Calculated properties

Formula; Theory; Closest Sn-N separation between the central atom and its ligands [Å]; Longest Sn–N distance from central atom to ligand [Å]; Sn-O bond distance, center to ligand [Å]; Intrinsic atomic orbital (IAO) charge of the central Sn atom [e]; Central-atom Sn charge from Bader charge analysis [e]
gaseous Sn(NMe2)3(OH); PBE0-D3(BJ); 2.004; 2.021; 1.973; 1.57; 2.24